When MoMn₃O₈ (space group P2/m, no. 10) (+1% biaxial strain in the (001) plane) is calculated with SevenNet-l3i5 (machine-learned potential), the average volume per atom is 10.7 A^3/atom.

When InGaSbAs (space group Pmm2, no. 25) is calculated with PET-OMat-S (machine-learned potential), the average volume per atom is 29.9 A^3/atom.

We ran rev-vdW-DF2 on AlBN2 (space group C2/m) and found that its average volume per atom is 10.9 A^3/atom.

When SnSiC2 (space group P3m1) (P3m1 order with 25% unlike pairs) is calculated with GGA-PBE, the average volume per atom is 13.4 A^3/atom.